Simulation summary

gas-phase reaction WCl4 → WCl3 + Cl by a collision-limit estimate on r2SCAN-D4//PBE0-D3(BJ) (remark: not checked against measurements) → upper bound on log10(k∞/s⁻¹) at 200 °C -25.5, upper bound on log10(k∞/s⁻¹) at 300 °C -18.1, upper bound on log10(k∞/s⁻¹) at 400 °C -12.8